Be2Cd2SeTe3 in P3m1 by HSE03 => calculated band gap 1.35 eV
Ni2Ti in Cmcm by r2SCAN meta-GGA => density of states within about 0.4 eV of the Fermi level 0.794 states/eV per atom, highest zone-centre vibration of the computed cell 288.0 cm⁻¹
V2HfTiN4 in P3m1 by TPSS => formation energy -1.28 eV per atom
AlIn5P4As2 in P3m1 by PET-MAD-S 1.6 (machine-learned potential) (remark: without LO-TO splitting) => highest zone-center phonon frequency 471 cm⁻¹
CaGaH5 in P21, +2% biaxial strain in the (001) plane by GGA-PBEsol => volume 10.3 Å³ per atom
SnCeO4 in P4/mmm, 1 + 1 superlattice by LAK => mean electron effective mass 0.33 electron masses
Co2ZrP2 in I4/mmm by GGA-PBEsol => lowest optical phonon at the zone centre (negative if imaginary) 155.5 cm⁻¹
Ni2ZrSi2 in I4/mmm, -1.5% biaxial strain in the (110) plane by r2SCAN meta-GGA => strain normal to the (110) plane 1.427 %
ordered NbAs0.125P0.875 in Cmm2, +1.6% biaxial strain in the (010) plane by HSE12s => density of states within about 0.4 eV of the Fermi level 0.149 states/eV per atom, energy relative to the unstrained cell 8.346 meV/atom, mean in-plane stress, positive in tension 5.209 GPa
HgCd2SSe2 in P3m1 by N12 => lowest optical phonon at the zone centre (negative if imaginary) 25.86 cm⁻¹
In2Al2PAsSb2 in Fmm2, -2% uniaxial strain along [100] by GGA-PBEsol => lowest optical phonon at the zone centre (negative if imaginary) 55.77 cm⁻¹
CuNiCo in P4mm by GGA-PBEsol => transverse speed of sound in a polycrystal 3.075 km/s, elastic Debye temperature 464.8 K
AlCuV in I4mm, on the lattice of TaCuAl by HSE03+SOC => density of states within about 0.2 eV of the Fermi level 0.464 states/eV per atom, mean Fermi velocity 3.961 10⁵ m/s
SnAlMn in Pnma by GGA-PBEsol => lowest optical phonon at the zone centre (negative if imaginary) 95.52 cm⁻¹
SnInCu2Pd2 in I4mm, +0.8% biaxial strain in the (110) plane by r2SCAN meta-GGA (remark: without LO-TO splitting) => highest zone-center phonon frequency 199 cm⁻¹
ordered Mg0.5Hg0.5Se in I-42d, +2% uniaxial strain along [001] by HSE06 hybrid DFT (remark: without LO-TO splitting) => highest zone-center phonon frequency 287 cm⁻¹
Bi4P2Se3S in Cm by r2SCAN+D4 (remark: doubtful: it includes the strain energy of another functional's geometry) => formation energy -0.26 eV per atom
TiRh2Zn in Pmmm by rev-vdW-DF2 (remark: doubtful: it includes the strain energy of another functional's geometry) => formation energy -0.74 eV per atom
Zn2InGa3O8 in R-3m by r2SCAN+D3(BJ)-ATM (remark: doubtful) => hole mass (harmonic mean over directions) 2.745 m_e
ordered Ti2Se0.5S0.5 in P-6m2 by GGA-PBEsol => volume 16.2 Å³ per atom
ordered Hf0.75Zr0.25N in Pmm2 by r2SCAN+rVV10 => formation energy -2.05 eV per atom
Li4Se3S in P3m1 by HSE06 hybrid DFT => calculated band gap 1.26 eV
GaZr3N in Cmcm by r2SCAN meta-GGA => formation energy -1.20 eV per atom
Bi2Mg2RbK in P4mm by PET-OMat-S (machine-learned potential) => formation energy -0.45 eV per atom